First-principles data

1. Li2AlBS4 (space group I-4), Be substituting for B, 1 in 8: HSEsol (remark: doubtful: the moment doesn't fit the electron count, so bands are partly filled on this k-mesh) calculated widest band gap in the vicinity of the Fermi level 3.651 eV, calculated HOMO-LUMO energy gap ΔEHL 0.000 eV, M_tot per cell 0.750 μB, maximum local spin moment 0.069 μB
2. orthorhombic AlMgO4Sc (space group No. 74), neutral scandium on the aluminum site, calculated in a cell of 28 atoms: r2SCAN meta-GGA calculated widest band gap in the vicinity of the Fermi level 4.622 eV, calculated HOMO-LUMO energy gap ΔEHL 4.622 eV
3. rock salt PbS, magnesium substitutional on lead, 12.5% Mg doping: sX-LDA calculated widest band gap in the vicinity of the Fermi level 0.432 eV, calculated HOMO-LUMO energy gap ΔEHL 0.432 eV; vs experimental value: undoped PbS (NaCl type, Fm-3m): band gap 0.42 eV
4. orthorhombic La2MgO4 (space group No. 64): TASK calculated widest band gap in the vicinity of the Fermi level 4.537 eV, calculated HOMO-LUMO energy gap ΔEHL 4.537 eV